1. Y2FeMoO7 (yttrium iron molybdenum oxide) (Imma), double counting: following, kelvin: 600: PBEsol+DMFT at 600 K proportion of states on the magnetic ions at that gap's poorer edge 0.0 %
2. UW2B6 (uranium tungsten boride) (R-3m): r²SCAN shear modulus G 249 GPa, elastic modulus 578 GPa
3. NbON (Pca21): r²SCAN mass density 6.49 g/cc, ΔE vs. competing phases 48 meV atom⁻¹, atomisation energy per atom 6.63 eV atom⁻¹
4. YPt2Sn intermetallic (P63/mmc): r²SCAN shear modulus G 54 GPa, elastic modulus 144 GPa
5. Na2MgSnS4 (sodium magnesium tin sulfide) (P2/m): r²SCAN+rVV10 mass density 3.30 g/cc, ΔE vs. competing phases 3 meV atom⁻¹, atomisation energy per atom 3.69 eV atom⁻¹
6. LaCuSeS (Pnma): PBE average volume per atom 25.2 A^3/atom
7. LaAuAl (Pnma): r²SCAN mass density 8.67 g/cc, atomisation energy per atom 4.44 eV atom⁻¹, N(E_F) 0.82 per eV per atom
8. BaGdCo2O5 (barium gadolinium cobalt oxide) (P4/mmm): r²SCAN formation energy -2.32 eV atom⁻¹